Computed values

| formula | symmetry | case | method | substitution energy E_sub [eV] |
|---|---|---|---|---|
| Y3Ag2Al7 | C2/m | nickel dopant on an aluminum site (6-fold site), 1 in every 21 substituted | PET-OMat-S (machine-learned potential) | -0.3 |
| Al3PAsSb | P3m1 | silicon dopant on an arsenic site (site 1 of 2), 1 in every 8 substituted | GGA-PBEsol | 1.5 |